DFT results

At the PBE level, MnP-type palladium monosilicide shows a mean density of states in a window of roughly ±0.4 eV centred on E$_{F}$ of 0.289 states/eV per atom.
At the PBE+D3 level, Sn4SSe5Te2 [P3m1] (+2% biaxial strain in the (0001) plane) shows a mean density of states in a window of roughly ±0.4 eV centred on E$_{F}$ of 0.293 states/eV per atom and a ⟨σ$_{∥}$⟩ (tension positive) of 1.440 GPa.
According to SCAN, Ir4Pd4GeSi7 [Pm] (+1.5% shear strain between [010] and [001]) has a mean density of states in a window of roughly ±0.4 eV centred on E$_{F}$ of 0.215 states/eV per atom.
According to rev-vdW-DF2, Td-tungsten(IV) telluride (-1.2% biaxial strain in the (001) plane) has a mean density of states in a window of roughly ±0.4 eV centred on E$_{F}$ of 0.262 states/eV per atom, an energy relative to the unstrained structure of 3.790 meV/atom and a ⟨σ$_{∥}$⟩ (tension positive) of -2.037 GPa.
At the rev-vdW-DF2 level, AuAlS$_{2}$ [P4/mmm, #123] shows a mean density of states in a window of roughly ±0.4 eV centred on E$_{F}$ of 0.324 states/eV per atom, a modulus of rigidity (Hill average) of 39.63 GPa, a modulus of elasticity (Hill average) of 104.8 GPa, a c$_{11}$ of 145.1 GPa, a c$_{12}$ of 84.33 GPa and a c$_{13}$ of 56.87 GPa.
According to WC, Be$_{12}$V [I4/mmm, #139] has a mean density of states in a window of roughly ±0.4 eV centred on E$_{F}$ of 0.229 states/eV per atom, a spin polarization near the Fermi level of -1.10 % and a largest single-site spin moment (m$_{max}$) of 0.365 μ_B.
At the WC level, HfZrN$_{2}$ [P$\bar{3}$m1, #164] (P-3m1 order with 25% unlike pairs) shows a mean density of states in a window of roughly ±0.4 eV centred on E$_{F}$ of 0.267 states/eV per atom.
At the PBEsol level, Hf$_{3}$Ti$_{5}$Si$_{8}$ [Pmm2, #25] (at 5 GPa) shows a mean density of states in a window of roughly ±0.4 eV centred on E$_{F}$ of 0.513 states/eV per atom.
At the PBEsol+SOC level, Ta$_{6}$AlGeC$_{4}$ [P$\bar{6}$m2, #187] shows a mean density of states in a window of roughly ±0.4 eV centred on E$_{F}$ of 0.323 states/eV per atom.
According to r2SCAN+D3(BJ), Nb$_{2}$WMoS$_{8}$ [Pmm2, #25] (+1% biaxial strain in the (010) plane) has a mean density of states in a window of roughly ±0.4 eV centred on E$_{F}$ of 0.392 states/eV per atom, an energy relative to the unstrained structure of 3.277 meV/atom and a ⟨σ$_{∥}$⟩ (tension positive) of 2.675 GPa.
At the PBEsol level, TiTa5Al2C4 [P3m1] (-2.4% uniaxial strain along [11-20], other dimensions held) shows a mean density of states in a window of roughly ±0.4 eV centred on E$_{F}$ of 0.269 states/eV per atom.
At the revPBE level, Fe3C [Pnma] (-1.6% biaxial strain in the (001) plane) shows a mean density of states in a window of roughly ±0.4 eV centred on E$_{F}$ of 0.822 states/eV per atom, a spin polarization near the Fermi level of -14.26 % and a largest single-site spin moment (m$_{max}$) of 1.922 μ_B.